H abstraction from adsorbed SiHOC(CF3)(CHC(CF3)(O)), giving SiOC(CF3)(CHC(CF3)(O))* + H*, on Ir(100) | rev-vdW-DF2 (remark: not checked against measurements) | reaction energy at infinite separation of the adsorbed species -0.27 eV
RuAl(110) with 1.0 F per nm² on its terrace, etch step *RuF4 + *F → RuF5(g) (the Ru is an adatom, and takes F from the terrace), surface unit cell of 1.00 nm² | r2SCAN+rVV10 (remark: not checked against measurements; its electronic state is in doubt; r2SCAN+rVV10's magnetism here may be an artefact) | ΔEr to the lowest-energy adsorbed product found 1.12 eV
the reaction CHCCHCH2CHC* → CCHCH2CHC* + CH* on Pt(111) | optB88-vdW//rev-vdW-DF2 (remark: not checked against measurements) | reaction energy at infinite separation of the adsorbed species -0.75 eV
α-AlF3(11-20), ligand transfer F* + SiHCl(CH3)2 → Cl* + SiHF(CH3)2, which hands Cl to a top Al atom (originally bonded to 5 F), surface unit cell of 1.39 nm² | RPBE//r2SCAN+rVV10 (remark: not checked against measurements; the ligand ends on another atom) | energy of the separated products relative to the most strongly bound state found 0.57 eV